Computed values

Calculations on neutral antisite aluminum on the rhodium sublattice in BaRhAl6 intermetallic [P4/mmm, No. 123] (32-atom simulation cell, with respect to the elemental phases) with PET-OMAD-S (machine-learned potential) yield a formation energy of 2.07 eV.
With r2SCAN+rVV10, we obtain for the (110) surface plane of NbPd intermetallic [P4/mmm, No. 123] (11.8 Å thick film) a workfunction of 4.29 eV.
With rVV10, we obtain for PbZnSeTe [P3m1, No. 156] a single-crystal elastic constant C44 of 5.49 GPa and a Poisson's ratio (Voigt–Reuss–Hill average) of 0.324.
Calculations on a neutral native antimony interstitial in Sc10Ga3Sb3 (scandium gallium antimonide) [P-62m, No. 189] (32-atom host supercell) with HISS yield a density of states within about 0.4 eV of the Fermi energy of 0.527 states/eV per atom.